compound  space group  system  method  remark  result
glassy In2O3  -  O atom (bonded to 5 In at 2.17 to 2.53 Å), pristine, quenched model 4  r²SCAN with semicore states  such values missed their lab check; a learned potential made the glass  quadrupole coupling C_Q of ¹⁷O 2.21 MHz
amorphous Si3N4 with 4.3 NH2 and 4.3 NH per nm²  -  reaction N-H* + Hf(MeCp)2Me2 → N-Hf(MeCp)Me2* + MeCpH (Hf(MeCp)2Me2 = dimethylbis(methylcyclopentadienyl)hafnium), 2.33 nm² cell, gas at 10 Pa  transition-state theory on ωB97M-V//r²SCAN+rVV10  r2SCAN+rVV10 missed its lab check on sticking probabilities; its edge-sharing tetrahedra may be unusually reactive; one patch of a glass that a learned potential made; the slab has a lower form; with estimated vibrations  log10 of the rate constant of the reaction from the adsorbed state in s⁻¹ (250 °C) -7.8
bare CoSi2(111), ending in a Si-Co-Si trilayer  -  surface Co atom (bonded to 7 Si, and to S of the adsorbate; 0.7 Å below the adsorbate-free surface's top heavy atom) beside reacted SOCl2 (split into OS (on Co and Si) and 2 × Cl (on Co and Si)), coverage 0.91 per nm²  r²SCAN ΔSCF on r²SCAN+rVV10 geometries  its lab check passed, but had no case like this; other products may be lower  core-level Co 2p3/2 binding-energy shift (relative to the substrate's own line) 0.00 eV; initial-state part of the Co 2p3/2 shift (relative to the substrate's own line) 0.07 eV; final-state (screening) part of the Co 2p3/2 shift (relative to the substrate's own line) -0.07 eV
polar o-ZrO2 (Pca21) with 12.5% Y on the cation sublattice, 3.12% compensating vacancies on the O sublattice and sequential dopant filling of neighboring cation planes normal to the a axis  -  no applied stress, Zr28Y4O62 model cell, single-domain crystal, axis convention: 1 the longest axis, 3 parallel to P on the fluorite-referenced branch  r²SCAN  not checked against measurements; the polar phase is strongly distorted  piezoelectric constant e33 -0.65 C/m²; piezoelectric constant e31 -0.25 C/m²; piezoelectric constant e32 -1.01 C/m²; piezoelectric constant e15 0.14 C/m²; piezoelectric constant e24 1.38 C/m²
low-density non-crystalline InGaZnO4 (mass density 5.24 g/cm³)  -  In atom (bonded to 5 O; 4.00 Å from the defect) at an O vacancy holding one H (charge +1; as H on metal; the missing O was bonded to 1 In and 2 Zn; nearest metals Zn at 1.8 Å, In at 2.2 Å, Zn at 2.9 Å, Ga at 3.1 Å and Ga at 3.2 Å)  r²SCAN  such values missed their lab check, which had only other elements; a learned potential made the glass; the sign means little, as η is near 1  quadrupole coupling C_Q of ¹¹⁵In 89 MHz; field-gradient asymmetry η 0.90
amorphous Ga2O3  -  O atom (bonded to 3 Ga; 3.27 Å from the defect) at interstitial H (charge +1; as a hydroxyl; nearest metals Ga at 2.4 Å, Ga at 2.4 Å, Ga at 2.7 Å, Ga at 2.7 Å and Ga at 2.7 Å)  HSE06 on r²SCAN geometries  such values missed their lab check; a learned potential made the glass  quadrupole coupling C_Q of ¹⁷O 6.27 MHz
aqueous cleavage of the Si-Si bond of SiH(OSiH3)(SiH3)-SiH3 (a cluster model of silicon's native oxide) by F⁻  -  extra explicit waters: 3, etchant: 1 M, mechanism: associative  PBE0-D3(BJ)/SMD//B3LYP-D4  this method missed its lab check; B3LYP-D4 and ωB97M-V disagree, so the saddle may be misplaced  Gibbs energy barrier at 25 °C (largest rise from the reactants or any minimum reached first) 75.8 kJ/mol; log10 of the Eyring rate per bond in s⁻¹ (25 °C, 1 mol/L of etchant) -0.5
Sr and Zr co-doped wurtzite GaN (25% and 25% of cation sites, respectively)  -  zero stress, one Ga24Sr12Zr12N48 special quasirandom structure (SQS)  r²SCAN  not checked against measurements  electromechanical coupling kt² 10.2 %
Si3Ge (P-4m2) with a substitutional B concentration of 3.8×10²⁰/cm³ (3.12% of Ge lattice sites)  -  non-SOC calculation, ordered alloy host at its undoped r2SCAN lattice constants, periodic neutral impurity array  TASK on r²SCAN geometries  not checked against measurements  energy of the conduction valley at 0.33 of the way from Γ to Z relative to the band edge (undoped host) 0.254 eV; change on doping in the energy of the conduction valley at 0.33 of the way from Γ to Z relative to the band edge -0.013 eV
aqueous half-reaction [RuO4]⁻ + H2O + e⁻ ⇌ [RuO3(OH)2]²⁻  -  -  PBE0-D3(BJ)/SMD//B3LYP-D4 with 12 explicit outer waters  the method's mean absolute error on like measurements is 0.19 V  standard reduction potential vs SHE 0.95 V
wurtzite aluminum nitride  P6_3mc, hexagonal  As_N defect, charge +2, spin 1, about Cs symmetry, nucleus: Al with 3 N at 1.84 to 1.86 Å and 1 As at 2.31 Å, 2.31 Å from the atom with the most spin  PBEsol on HSE06 geometries  the isotropic part lacks core polarization  isotropic ²⁷Al hyperfine coupling a -7.60 MHz; axial ²⁷Al hyperfine coupling b (A∥ = a + 2b) 1.27 MHz
Σ49 (9-14)[11-2] symmetric tilt grain boundary in bcc Mo  -  -  RPBE  the same calculation in r2SCAN missed its lab check  grain boundary energy 2.087 J/m²